Within G0W0 with spin-orbit coupling, Li2InAlTe4 [I-4] is found to have a calculated E_g of 2.91 eV.
Ca2CoIn8 [P4/mmm] was studied in r²SCAN, where its root-mean-square Fermi speed ⟨v_F²⟩^(1/2) equals 5.63 10⁵ m/s, its plasma frequency for light polarized along a equals 4.03 eV, its plasma energy along the b direction equals 4.03 eV and its c-axis plasma frequency equals 2.53 eV.
Within r²SCAN, the (110) surface of Heusler Pd2MnGe [Fm-3m] is found to have a specific surface energy of 1.07 J m⁻².
Within r²SCAN, GaTa3O9 [Pmma] is found to have a mass per unit volume of 7.99 g/cm3, an energy relative to competing phases of 99 meV atom⁻¹ and an atomisation energy per atom of 6.83 eV/atom.
Ba5Sb3O [I4/mcm] was studied in r2SCAN+rVV10 with the gap of HSE06, with independent particles, where its extinction coefficient κ of the film at a wavelength of 193 nm equals 1.63 and its real part of the film's complex refractive index at 193 nm equals 1.23.
MgZn3S4 [P3m1] was studied in HSE06, where its lattice thermal conductivity along the most conductive direction at 300 K from the Boltzmann transport equation with HSE06 equals 20.82 W/(m·K).
Within AMSET without the carriers' screening of phonons (r2SCAN's bands fitted to HSE06's, with spin-orbit coupling), CdI2-type stannic selenide is found to have an AMSET thermopower at 600 K for 10¹⁹ cm⁻³ hole doping of 468 μV K⁻¹, a polar optical phonon scattering rate of holes in the pure crystal at 600 K of 162.7 per ps, a polar optical phonon (POP) fraction of intrinsic hole scattering at 600 K of 84 % and a p-type conductivity at p = 10¹⁹ cm⁻³ and 600 K (AMSET) of 18 S/cm.
Within r²SCAN, Ti5Si2C3 [R-3m] is found to have a volume per atom of 12.3 Å^3/atom.